Simulation summary

bare (100) face of TiN, surface Ti atom (bonded to 5 N, and to C of the adsorbate; 0.1 Å above the adsorbate-free surface's top heavy atom) beside intact adsorbed Mo(CO)6, areal coverage of 0.86 per square nanometer / r2SCAN ΔSCF on r2SCAN+rVV10 geometries (remark: its lab check passed, but had no case like this; its calibration, in a metal, may not carry over) / Ti 2p3/2 core-level binding energy (CLBE, Fermi-level reference, aligned to one measured peak) 454.69 eV
TiN(001)/m-HfO2(010)/TiN(001) (+7.5 O/nm²), Ti atom (bonded to 4 N at 1.90 to 2.22 Å and 2 O at 2.02 to 2.31 Å; 2.6 Å from the defect's centre; in the electrode's outer plane) at an N vacancy (in the electrode's outer plane) in a stack / r2SCAN ΔSCF (remark: atoms' shifts narrowly missed their lab check; one small model of the interface; includes a wider rearrangement of the stack; atoms move off their sites) / Ti 2p3/2 core-electron binding energy (CEBE) from the Fermi level, with one-line calibration to experiment 456.01 eV / Ti 2p core-level shift relative to the mean binding energy inside the defect-free electrode 0.86 eV
bare C54-TiSi2(001), surface Ti atom (bonded to 8 Si, and to N of the adsorbate; 0.1 Å above the adsorbate-free surface's top heavy atom) beside intact adsorbed HNMe2, coverage 0.64 per nm² / RPBE ΔSCF on r2SCAN+rVV10 geometries (remark: its lab check passed, but had no case like this; the thin slab distorts; the surface is metastable, as it has a lower form; its calibration, in a metal, may not carry over) / Ti 2p3/2 core-level binding energy (CLBE, Fermi-level reference, aligned to one measured peak) 454.03 eV